First-principles data

[HSE06 with spin-orbit coupling where it matters, at 300 K] BeZnGe2N4 (#31): density-of-states mass of the electrons in HSE06 = 0.28 mₑ
[DFT (r2SCAN)] PbY5Te4 (lead yttrium telluride) (#87) (remark: 99% if the elements aren't told apart): share of the equilibrium shape on its main form of face = 66 %